amorphous HfO2 with 6.7 OH per nm², tetrakis(dimethylamido)hafnium adsorbed on a full inhibitor layer of butylamine (bound by BuNH2 + OH* → C4H10N* + H2O; 4.2 per nm²), less one molecule per cell,, 1.19 nm² cell / transition-state theory on HSE06-D3(BJ)//r2SCAN+rVV10 (remark: not checked against measurements; one patch of a glass that a learned potential made; the adsorbed precursor has a lower state, perhaps behind a barrier; with estimated vibrations) / molecular desorption activation energy from the local Arrhenius slope at 250 °C: 0.79 eV / log10 of the rate coefficient for molecular desorption in s⁻¹ at 150 °C: 9.6 / log10 of the rate coefficient for molecular desorption in s⁻¹ at 250 °C: 11.5 / log10 of the rate coefficient for molecular desorption in s⁻¹ at 350 °C: 12.7